First-principles data

hexagonal LiCa2AsSe (#194) by r2SCAN+rVV10 -> mass per unit volume 3.53 g/cm^3, decomposition energy (negative if stable) 26 meV per atom, cohesive energy (E_coh) 4.01 eV atom⁻¹